We ran scalar-relativistic CCSD(T) on an isolated system of one neutral iron atom and one neutral selenium atom (lowest electronic state found, relative to the separate atoms) (remark: not checked against measurements) and found that its interatomic potential at 0.9 Å is 170.2 eV, its interatomic potential at 1.1 Å is 63.64 eV, its interatomic potential at 1.2 Å is 39.21 eV, its interatomic potential at 1.3 Å is 24.03 eV, its interatomic potential at 1.4 Å is 14.28 eV and its interatomic potential at 1.5 Å is 7.645 eV.
We ran scalar-relativistic r2SCAN on an isolated pair of neutral N and Mo atoms (lowest electronic state found, relative to the separate atoms) (remark: not checked against measurements) and found that its interatomic potential at 1 Å is 31.74 eV, its interatomic potential at 1.1 Å is 15.24 eV, its interatomic potential at 1.2 Å is 5.637 eV, its interatomic potential at 1.3 Å is 0.061 eV, its interatomic potential at 1.4 Å is -3.035 eV and its interatomic potential at 1.5 Å is -4.550 eV.